Crystal  Case  Method  Remark  Result
In substituting for Al near the a-Al2O3/a-InGaZn4O7 interface  1.7 Å into the amorphous Al2O3 from interface 2, at a site bonded to 5 O, Fermi level at the VBM of amorphous InGaZn4O7, against tetragonal In and fcc Al  r²SCAN  one site in one model; not checked against measurements  E_f (q = 0) 3.98 eV
elementary step CH2NH2* → CH2NH* + H* at the Al/Ru-terminated (110) surface of RuAl  -  rev-vdW-DF2  not checked against measurements  reaction energy for separately adsorbed reactants and products -0.46 eV
the reaction SiHCH3* → CH3* + SiH* on Si-terminated Mo5Si3(110)  -  optB88-vdW//rev-vdW-DF2  the same calculation in rev-vdW-DF2 missed its lab check  barrier height from the adsorbed reactant to the transition state 1.58 eV
first transition state in the aqueous cleavage of the Ge-N bond of GeF3-NH2 (a cluster model of the oxidised surface of a nitride of Ge) by acid hydrolysis with H3O⁺  3 further explicit waters, etchant at 1 mol/L, associative path; at this point: Ge-O forms  B3LYP-D4/C-PCM  -  interatomic distance r(Ge-N) for the bond to the departing group 1.796 angstrom; magnitude of the imaginary wavenumber 71 1/cm; bond-forming Ge–O distance 3.413 angstrom; bond angle between the attacking and departing groups 64 °